Simulation summary

## BaSrNiPtPb<sub>6</sub> in #38
PBEsol results
polycrystalline longitudinal elastic wave velocity v<sub>l</sub>: 2.688 km/s
S-wave velocity of the polycrystalline material: 1.148 km/s
elastic-constant Debye temperature T<sub>D</sub>: 127.3 K